Computed values

C6H14N4O6 in P2_1/c, No. 14; HSE06+D3; calculated direct band gap: 4.761 eV
Ag2GeTe3 in Cmc2_1, No. 36, biaxial ε_∥ = -3%, (100) plane; CHGNet 0.3.0 (machine-learned potential) (remark: doubtful: it relaxed to a cell whose proportions differ from the given one's by over 8%); volume per atom: 30.9 Å³/atom